C_Si defect near the SiO2/4H-SiC interface, polar-face model 3, 4H-SiC(000-1)/SiO2, C face, interface 2, 1.6 Å inside the SiC, site coordination 4 C; DFT (r2SCAN) (remark: one site in one model; shallow levels aren't counted); stable charge across the gap of 4H-SiC 0.00 e